{"compound": "gaseous HfF4(CO)⁻", "system": "doublet, anion of: carbonyltetrafluorohafnium", "method": "ωB97X-D3(BJ)", "unpaired spin population on the carbon monoxide ligand from Hirshfeld analysis": 0.71}
{"compound": "(100) germanium with a 2×1 dimer reconstruction and every dimer atom singly F-terminated", "system": "etch step (*Ge)2(*GeF)GeF + HF(g) → (*Ge)2GeF2 + *GeHF (HF breaking the Ge-Ge dimer bond), 1.28 nm² surface cell", "method": "r²SCAN+rVV10", "remark": "its k-points omit Γ, so the gap may be too wide", "energy of the highest occupied state of the initial slab, referenced to vacuum [eV]": -7.30, "lowest unoccupied orbital energy of the initial slab on the absolute vacuum scale [eV]": -5.94}
{"compound": "diamond cubic Si", "space_group": "Fd-3m", "system": "C on Si's site next to interstitial H, charge 0, spin 1/2, about C3v symmetry, nucleus: Si with 4 Si at 2.31 to 2.35 Å, 2.31 Å from the atom with the most spin, mean of 3 alike", "method": "PBEsol on HSE06 geometries", "remark": "the isotropic part lacks core polarization", "isotropic hyperfine interaction with the ²⁹Si nucleus [MHz]": 8.38, "²⁹Si anisotropic hyperfine parameter b (with A∥ = a + 2b) [MHz]": 0.91}
{"compound": "W(110) surface reaction H* + Zn(C2H5)* → C2H6* + Zn*", "method": "rev-vdW-DF2", "remark": "this method puts whole depositions too far uphill", "reaction energy for separately adsorbed reactants and products [eV]": 0.08}